Calculated properties

r2SCAN+rVV10 gives an F atom (bonded to Hf of the surface; one of 2 alike) of reacted NF3 (split into NO (with O from the slab, with no bond to the surface) and 3 × F (on Hf)) on F/a-HfO2 at 6.7 F atoms nm⁻² (coverage 0.84 per nm²) (remark: one small patch, and a learned potential made the glass; the surface is metastable, as it has a lower form; other products may be lower) an adsorbate–substrate bond distance d(F–Hf) of 2.03 Å and a vertical position with respect to the top non-H surface atom prior to adsorption of -1.4 Å.
rev-vdW-DF2 predicts that the reaction (CH3)3CNH2* → CH3C(CH2)(CH3)NH2* + H* on Rh(111) precovered with 6.0 Cl per nm² (1.01 nm² cell) (remark: the barrier may be too high, as the path starts above the reactants' lowest state) has a breaking C-H bond distance at the TS of 1.56 Å, an imaginary frequency of the transition state (magnitude, rigid slab) of 901 cm^-1, a net QTAIM charge on the adsorbate in the transition state of 0.23 e and a ZPE correction to Ea,fwd of -0.19 eV.
harmonic transition-state theory on rev-vdW-DF2 gives the HCOOH* → HCO* + OH* step on acac-precovered Ru(0001) (2.5 acac nm⁻²) (1.59 nm² cell, acac: acetylacetonate) (remark: this method missed its lab check on clean surfaces' barriers; any barrier to entering the layer is left out) a log10 of the reactive sticking probability at 300 °C, assuming no blocking by the layer of -0.4.
HSE06 hybrid DFT predicts that substitutional Zn on the Al site (ZnAl) in rhombohedral LaAlO3 (in its lowest form at each charge) (remark: rough, as the host's stress is far from linear; the supercell may bias an open shell's anisotropy; not checked against measurements) has a Fermi level above EV at which the stable charge state changes between +1 and 0, for a hydrostatic volume change of +1.5% of 0.350 eV, a defect level E(+1/0) − Ev in the most stable orientation, uniaxially stressed along [100] to -1% strain of 0.311 eV and a defect level E(+1/0) − Ev in the most stable orientation, uniaxially stressed along [100] to +1% strain of 0.353 eV.
HSE06 on r2SCAN geometries gives a Ga atom (bonded to 4 O; 3.49 Å from the defect) at interstitial H (charge -1; as H on metal; nearest metals Zn at 1.7 Å, Zn at 1.8 Å, Ga at 3.0 Å, Ga at 3.1 Å and Ga at 3.1 Å) in amorphous gallium zinc oxide with an atomic Ga:Zn ratio of 1:1 (remark: such values missed their lab check; a learned potential made the glass; usually not the lowest form at this charge) a ⁷¹Ga NMR quadrupolar coupling parameter C_Q of 13.7 MHz.
HSE06 on r2SCAN geometries gives As-substituted diamond (Fd-3m, As/(As+C) = 1.56%, As content 2.8×10²¹ cm⁻³) (periodic array of neutral dopants, at the undoped r2SCAN lattice, no spin-orbit coupling) (remark: not checked against measurements) a folding-corrected band slope dE/dk at the Fermi surface relative to the undoped band's of 0.94, an unfolded-band spectral weight at kF of 86 %, a site-projected band weight on As (Fermi surface) of 10 % and a projected weight of the undoped band on the atom to be replaced, at the Fermi surface of 1.6 %.
harmonic transition-state theory on RPBE//rev-vdW-DF2 predicts that the reaction HCHO* → HCO* + H* on Ir(111) precovered with 7.8 CO per nm² (1.03 nm² cell) (remark: the layer rearranges into a higher form than its reference, and a lower one may exist; any barrier to entering the layer is left out; the saddle is mainly another motion than the bond's breaking) has a log10 of the reactive sticking probability at 300 °C, assuming no blocking by the layer of -10.5.
LAK ΔSCF on r2SCAN geometries gives an Al atom (bonded to 1 O at 1.90 Å and 7 Ti at 2.61 to 3.11 Å; 3.2 Å from the defect's centre; in the electrode's outer plane) at Al on Hf's site (2.9 Å into the amorphous HfO2 from the electrode's outer plane) in a stack of amorphous HfO2 sandwiched between Ti3AlC(001) electrodes (remark: atoms' shifts narrowly missed their lab check; one small model of the interface; includes a wider rearrangement of the stack; the stack's own moments are left out; the frozen core made Al's shifts 12% off in test molecules) a defect-induced shift in the Al 2p binding energy of the same atom of 0.89 eV.
HISS gives near-interface In_Hf in an a-HfO2/a-InGa3Zn2O8 stack (0.6 Å into the amorphous HfO2 from interface 2, at a site bonded to 6 O) (remark: one site in one model; shallow levels aren't counted; includes a wider rearrangement of the stack) a stable charge state at the a-InGa3Zn2O8 VBM of 1 e and an equilibrium defect charge in the n-type limit, EF = EC of amorphous InGa3Zn2O8 of -1 e.
PBEsol on r2SCAN+rVV10 geometries gives a free-standing rutile (P42/mnm) SnO2(100) slab with 6 cation layers (2×1 cell, with 3 HF taken up on each face per 30 Å² cell) (remark: not checked against measurements) a surface energy γ (mean of both faces, relative to the crystal and free HF at 0 K) of -0.79 J m⁻², an energy above the bulk rutile polymorph (P42/mnm) plus free HF at 0 K of -249.4 meV per cation and an adsorption energy per HF relative to the bare film (negative if favorable) of -1.300 eV.
LAK on r2SCAN geometries predicts that a Ga atom (bonded to 5 O at 1.91 to 2.02 Å) in amorphous oxide with a metal composition of In:Ga:Zn = 1:4:1 (defect-free, quenched sample 5) (remark: such values missed their lab check; a learned potential made the glass) has a ⁷¹Ga NMR quadrupolar coupling parameter C_Q of 16.0 MHz.
DFT (PBEsol) gives a single phosphorus atom on the (0001) face of zirconium (remark: not checked against measurements) an Ead, free-atom reference (negative for exothermic adsorption) of -6.098 eV.
binary-encounter-Bethe (BEB) theory on Hartree-Fock orbitals with an ωB97M-V threshold predicts that gaseous FeO2 (name: iron dioxide) (remark: not checked against measurements; its ionization threshold is unsure; a ground state's spin is unsure) has a 15 eV total electron ionisation (EI) cross-section of 0.538 Å².
RPBE//rev-vdW-DF2 predicts that atomic Si adsorbed on Si-terminated tetragonal WSi2(112) precovered with 12.1 O per nm² (1.24 nm² cell) (remark: the same calculation in rev-vdW-DF2 missed its lab check on clean surfaces; the surface itself rearranges; the layer rearranges into a higher form than its reference, and a lower one may exist; may include a further rebuilding of the surface) has a formation energy referenced to gas-phase SiH4 and H2 of 0.72 eV and an E_ads − E_ads(clean surface), positive if weaker of 0.67 eV.
r2SCAN+rVV10 gives InMe3 adsorbed on GaAs(100)-(2×2), ending in As dimers with one H each (coverage 0.78 per nm², intact) (remark: at best metastable, as a reacted form is lower in r2SCAN+rVV10) a shortest bond length between an In atom of the adsorbate and an As atom of the surface of 2.88 Å and a largest In-C bond length change, adsorbed minus free molecule of 0.029 Å.
r2SCAN-D4/SMD//B3LYP-D4 gives the aqueous cleavage of the Ti-N bond of Ti(OH)3-NHTi(OH)3 (a cluster model of the oxidised surface of a nitride of Ti) by HO2⁻ (keeping its O-O bond) (3 further explicit waters, etchant at 1 mol/L, an alternative to the lowest path found, a path on which the metal first binds the new group) (remark: this method missed its lab check; the metal has fewer neighbors than in many solids, so may react far more easily than its film; the metal may hold too few waters; ωB97M-V's barriers on metals are below measured ones; forms with a further bridge, which can be much lower, were left out) a largest free energy barrier at 25 °C measured from the reactants or any preceding minimum of 20.4 kJ/mol.
r2SCAN+rVV10 predicts that the reaction Al* + 3 F* + 3 iPrOH(g) → Al vacancy + Al(OiPr)3(g) + 3 HF(g) at a top Al atom (originally bonded to 3 O and 3 F) on fluorinated α-Al2O3(0001), with 15.3 F per nm² (1.37 nm² cell) (remark: this method missed its lab check on which materials etch) has an overall reaction energy, normalised to the number of atoms removed of 6.35 eV.
LAK on r2SCAN geometries gives a Ga atom (bonded to 4 O; 3.84 Å from the defect) at an O vacancy holding one H (charge -1; as H on metal; the missing O was bonded to 4 Zn; nearest metals Zn at 1.8 Å, Zn at 1.9 Å, Zn at 2.1 Å, Zn at 2.1 Å and Ga at 3.5 Å) in amorphous oxide with a metal composition of In:Ga:Zn = 5:1:6 (remark: such values missed their lab check; a learned potential made the glass; it may ionize in a larger cell; metals trap two of the electrons, and in HSE06 such forms are almost never as stable as charge +1) a ⁷¹Ga NMR quadrupolar coupling parameter C_Q of 7.6 MHz.
r2SCAN meta-GGA gives Bi on Ta's site in Ta4N5 in I4/m (rich limits set by the pure elements or spontaneous vacancies, ignoring other compounds) (remark: not checked against measurements) a solution energy of Bi under Ta-rich conditions, relative to bulk Bi of 7.74 eV and a solution energy of Bi under N-rich conditions, relative to bulk Bi of 5.78 eV.
rev-vdW-DF2 predicts that the reaction Al(iPr-amd)Cl* → Al(iPr-amd)* + Cl* on Al-terminated NiAl(100) (iPr-amd: N,N'-diisopropylacetamidinate) (remark: this method puts whole depositions too far uphill) has a reaction energy relative to isolated adsorbed species, without coadsorbate interactions of 0.05 eV.
r2SCAN meta-GGA predicts that Al in Fm-3m, no. 225 (under a constant hydrostatic pressure of 8 GPa, in tension along [111], other stresses relaxed, stress and strain counted from the hydrostatic state) (remark: past the first instability in r2SCAN) has a volumetric strain at a tensile strain of 17.5% of 11.0 %.
HSE06 on r2SCAN geometries predicts that a Ga atom (bonded to 4 O; 2.60 Å from the defect) at an O vacancy (charge +2; the missing O was bonded to 1 In and 2 Ga; nearest metals Ga at 1.8 Å, In at 2.1 Å, Ga at 2.6 Å, Ga at 3.2 Å and In at 3.3 Å) in amorphous In-Ga oxide (In:Ga = 1:2) (remark: such values missed their lab check; a learned potential made the glass; includes a lasting rearrangement of the glass) has a ⁷¹Ga NMR quadrupolar coupling parameter C_Q of 34.2 MHz.
r2SCAN on HSE06 geometries predicts that substitutional Sb on the Ga site (SbGa) in β-Ga2O3 in C2/m, no. 12 (charge +1, spin 1/2, on the Ga site with 6 O at a mean 2.00 Å, about Cs symmetry, nucleus: Ga with 4 O at 1.82 to 1.85 Å, 3.42 Å from the atom with the most spin, mean of 2 alike) (remark: this charge is never the stable one; the isotropic part lacks core polarization; in a test radical the isotropic part was over 25% off the all-electron value) has an isotropic hf interaction constant a of ⁶⁹Ga of 84.9 MHz and an axial hyperfine coupling constant b of ⁶⁹Ga (with A∥ = a + 2b) of 2.39 MHz.
rev-vdW-DF2 with HSE06 band edges gives Au on Zn's site in Zn4SeS3 in P-43m (an ordered alloy, with the pure elements as reservoirs) (remark: not checked against measurements) an energy of defect formation with the Fermi level at the gap centre of 2.43 eV and a most stable charge state with the Fermi level at midgap of -1 e.
r2SCAN-D4/SMD//B3LYP-D4 predicts that the aqueous cleavage of the Si-O bond of Si((CH2)3NH2)(OH)2-OSiH3 (a cluster model of a low-k film or a silane's monolayer) by acid hydrolysis with H3O⁺ (3 further explicit waters, etchant at 1 mol/L, associative path) (remark: this method missed its lab check; a structure keeps a stray imaginary mode) has a ΔG_TS1 relative to the sum of the isolated reactants (Si–O bond making, T = 25 °C) of 26.4 kJ/mol.
ωB97M-V/SMD//B3LYP-D4 predicts that aqueous-phase scission of the aluminum–nitrogen bond in Al(OH)2(H2O)-NHAl(OH)2(H2O) (a molecular model for AlN) by the HF2⁻ ion (3 further explicit waters, etchant at 1 mol/L, a path on which the metal first binds the new group) (remark: this method missed its lab check; includes the metal's uptake of water; the metal may hold too few waters; forms with a further bridge, which can be much lower, were left out) has a Gibbs free energy of the product complex relative to the separated reactants at 25 °C of -118.1 kJ/mol.
r2SCAN+rVV10 predicts that a reconstruction of the clean β-phase Si3N4 (0001) face, decorated with 2.7 hydrogen adatoms per nm² (1.50 nm² cell) has a broken backbonds per supercell of 0.
harmonic transition-state theory on r2SCAN+rVV10//rev-vdW-DF2 predicts that the surface reaction SiH3N(CH3)2(ads) → N(CH3)2(ads) + SiH3(ads) on Co/Si-terminated CoSi(100) with preadsorbed Si at a coverage of 13.7 nm⁻² (1.17 nm² cell) (remark: the same calculation in rev-vdW-DF2 missed its lab check on clean surfaces' barriers; the slab's lower magnetic state isn't used; may be too fast, as any rise to the separated fragments isn't counted) has a log₁₀ of the forward rate constant kf (s⁻¹) at 200 °C of 8.0, a log₁₀ of the forward rate constant kf (s⁻¹) at 300 °C of 8.8, a log₁₀ of the forward rate constant kf (s⁻¹) at 400 °C of 9.3 and a reactive sticking coefficient at 300 °C (log10) of -0.6.
r2SCAN meta-GGA gives the Si–B complex (Si_i–B_Si) in diamond cubic Si in Fd-3m, no. 227 (net spin 0 μB at charge +1 and 1 μB at charge 0) (remark: one charge is never the lowest (negative U); this method missed its lab check) a (+/0) level relative to the valence band maximum of 0.70 eV and a (+/0) level's depth below the conduction band minimum of 0.08 eV.
a mean-field microkinetic model on r2SCAN+rVV10//rev-vdW-DF2 (worse than guessing on published processes) gives thermal ALD of CoSi2 on Si-terminated CoSi2(111) from CoCp(CO)2, then SiH4 (doses: 10 Pa for 2 s then 100 Pa for 10 s, with 5 s purges) (remark: this model missed its lab check; growth from the precursor alone may be false; the model has no sink for the precursor's carbon, so any that stays limits growth; no growth of CoSi2, with solid C favoured; that may be false, as this functional puts deposition too far uphill) a net areal density of Co atoms added per cycle at 400 °C of 0.016 atoms/nm² and a net areal density of Si atoms added per cycle at 400 °C of 0.031 atoms/nm².
HSE06 on r2SCAN geometries gives AlN (P63mc) with Ge on 2.78% of the Al sites (1.3×10²¹ cm⁻³) (periodic array of neutral dopants, at the undoped r2SCAN lattice, no spin-orbit coupling) (remark: not checked against measurements; the conduction band edge is ill-defined) a dopant-induced shift of the lowest split conduction-band-edge level in the minority spin channel of -0.460 eV, a spectral weight of the lowest minority-spin CBM-derived level of 61 %, a doping-induced energy shift of the second-lowest CBM sublevel, minority spin of 0.493 eV and a spectral weight of the second-lowest-energy component of the split conduction band minimum in the minority-spin channel of 38 %.
B3LYP-D4/C-PCM with no outer waters gives aqueous [Cu(C8H4O4)(H2O)2]⁻ (T-shaped, singlet, ligand bound by 1 carboxyl O; ligand, in any protonation state: phthalate) a bond length r(O-H) at the H bearing the most positive charge of 0.971 Å, a vibrational ZPE of 406.3 kJ/mol and a coordination number of copper of 3.